Computed values

cubic Ni2 Np1 [Fd-3m, #227] by r²SCAN → theoretical E_gap 0.00 eV
monoclinic Co1 O7 P2 Zn1 [C2, #5] by HSE → theoretical E_gap 4.96 eV
rhombohedral B1 Ta1 Te1 [R-3m, #166] by HSE → theoretical E_gap 0.00 eV
monoclinic Br1 Te2 [Cm, #8] by HSE → theoretical E_gap 1.06 eV [measured: Br1 Te2 (phase not stated): optical gap = 0.6 eV (powder, diffuse reflectance)]
orthorhombic Au1 Na1 Np1 Se3 [Cmcm, #63] by r2SCAN+rVV10 → theoretical E_gap 0.67 eV
monoclinic C6H8Ag5N3O11S2 [C2/m, #12] by HSE → theoretical E_gap 3.36 eV
monoclinic Ca3 O8 P2 [P21/c, #14] by HSE → theoretical E_gap 6.36 eV
orthorhombic S1 Sc1 Y1 [Pmmn, #59] by HSE → theoretical E_gap 0.00 eV